First-principles data

a collision-limit estimate on r2SCAN-D4//PBE0-D3(BJ) predicts that the gas-phase reaction HfCl3(NEtMe) → HfCl2(NEtMe) + Cl (remark: not checked against measurements) has an upper bound on log10(k∞/s⁻¹) at 200 °C of -39.8, an upper bound on log10(k∞/s⁻¹) at 300 °C of -29.9 and an upper bound on log10(k∞/s⁻¹) at 400 °C of -23.0.

a collision-limit estimate on r2SCAN-D4//PBE0-D3(BJ) gives the gas-phase reaction Ru(MeCp)(dmpd) → Ru(MeCp) + dmpd (dmpd: 2,4-dimethylpentadienyl) (remark: not checked against measurements) an upper bound on log10(k∞/s⁻¹) at 200 °C of -33.3, an upper bound on log10(k∞/s⁻¹) at 300 °C of -23.8 and an upper bound on log10(k∞/s⁻¹) at 400 °C of -17.1.